First-principles data

1. gaseous GaCl2(NEtMe)⁺, doublet, cation of: dichloro(ethylmethylamido)gallium: ωB97X-D3(BJ) Ga(center)–Cl(ligand) distance 2.075 Å, R_Ga–N 1.957 Å, Cl–Ga–Cl valence angle 134 deg, Cl–Ga–N angle 113 deg
2. gaseous GaCl3(PH3): PBE0-D3(BJ) R(Ga-Cl), central atom-ligand 2.145 Å, R(Ga-P), central atom-ligand 2.480 Å, central Ga atomic charge from intrinsic atomic orbitals 0.66 e, atoms-in-molecules (AIM) charge of the central Ga atom 1.58 e
3. gaseous GaClI2, name: chlorodiiodogallium: ωB97X-D3(BJ) R_Ga–Cl 2.121 Å, Ga(center)–I(ligand) distance 2.434 Å, Cl–Ga–I angle 119 deg, I–Ga–I valence angle 122 deg
4. gaseous GaCl2(NMe2)⁻, doublet, anion of: dichloro(dimethylamido)gallium: ωB97X-D3(BJ) Ga(center)–Cl(ligand) distance 2.277 Å, R_Ga–N 1.905 Å, Cl–Ga–Cl valence angle 109 deg, Cl–Ga–N angle 105 deg
5. ligand redistribution Ga(CH3)3(g) + AlCl3(g) → Ga(CH3)2Cl(g) + Al(CH3)Cl2(g): ωB97X-D3(BJ) new Ga–Cl bond length in the first product 2.17 Å, Mayer bond order of the new Ga-Cl bond in the first product 1.04, partial atomic charge (Hirshfeld) on Ga in product 1 0.53 e, new Al–C bond length in the second product 1.93 Å, Al–C Mayer bond order in the second product (new bond) 1.13, Hirshfeld partial charge q(Al) in the second product 0.56 e
6. gaseous GaCl3(PMe3)⁻, doublet, anion of: trichloro(trimethylphosphine)gallium: ωB97X-D3(BJ) Ga(center)–Cl(ligand) distance 2.412 Å, R_Ga–P 2.449 Å, Cl–Ga–Cl valence angle 119 deg, Cl–Ga–P angle 84 deg
7. gaseous GaCl2(OiPr)⁻, doublet, anion of: dichloro(isopropoxo)gallium: ωB97X-D3(BJ) Ga(center)–Cl(ligand) distance 2.272 Å, R_Ga–O 1.849 Å, Cl–Ga–Cl valence angle 106 deg, minimum bond angle θ(Cl–Ga–O) 107 deg, largest chlorine–gallium–oxygen bond angle 108 deg
8. gaseous GaCl3(CO)⁻, doublet, anion of: carbonyltrichlorogallium: ωB97X-D3(BJ) Ga(center)–Cl(ligand) distance 2.204 Å, R_Ga–C 2.075 Å, minimum bond angle θ(C–Ga–Cl) 107 deg, largest carbon–gallium–chlorine bond angle 114 deg, narrowest Cl–Ga–Cl angle 109 deg, θ_max(Cl–Ga–Cl) 110 deg
9. gaseous GaCl(PH3)⁺, doublet, cation of: chloro(phosphine)gallium: ωB97X-D3(BJ) R_Ga–Cl 2.105 Å, R_Ga–P 2.485 Å, Cl–Ga–P angle 105 deg
10. gaseous GaCl3(PMe3), name: trichloro(trimethylphosphine)gallium: ωB97X-D3(BJ) Ga(center)–Cl(ligand) distance 2.168 Å, R_Ga–P 2.359 Å, Cl–Ga–Cl valence angle 115 deg, Cl–Ga–P angle 103 deg
11. gaseous GaCl2(NEt2)⁺, doublet, cation of: dichloro(diethylamido)gallium: ωB97X-D3(BJ) Ga(center)–Cl(ligand) distance 2.080 Å, R_Ga–N 1.954 Å, Cl–Ga–Cl valence angle 133 deg, minimum bond angle θ(Cl–Ga–N) 113 deg, largest chlorine–gallium–nitrogen bond angle 114 deg
12. gaseous GaCl3(NH2Me): PBE0-D3(BJ) R(Ga-Cl), central atom-ligand 2.149 Å, R(Ga-N), central atom-ligand 2.046 Å, central Ga atomic charge from intrinsic atomic orbitals 0.78 e, atoms-in-molecules (AIM) charge of the central Ga atom 1.67 e